| compound | symmetry | system | method | result |
|---|---|---|---|---|
| ordered SrHf0.5Ti0.5O3 | I4/m, tetragonal | (001) plane strained biaxially by +2.25% | PBE | energy difference ΔE with respect to the unstrained lattice 10.94 meV per atom; mean biaxial stress (tension positive) 6.099 GPa |
| ordered Hg0.5Zn0.5O | Cmmm, orthorhombic | uniaxial [100] strain of +2.4% | MACE-MPA-0 (machine-learned potential) | energy difference ΔE with respect to the unstrained lattice 1.833 meV per atom; longitudinal stress in uniaxial tension (+) or compression (−) 1.543 GPa |
| MnP-type PtGe | Pnma, orthorhombic | uniaxial ε_[010] = +2%, ε⊥ = 0 | PET-OMAD-S (machine-learned potential) | energy difference ΔE with respect to the unstrained lattice 3.803 meV per atom; longitudinal stress in uniaxial tension (+) or compression (−) 3.753 GPa |
| ordered Sn0.2Ge0.4Si0.4 | Cm, monoclinic | (001) plane strained biaxially by +1% | r²SCAN | energy difference ΔE with respect to the unstrained lattice 2.090 meV per atom; mean biaxial stress (tension positive) 1.462 GPa |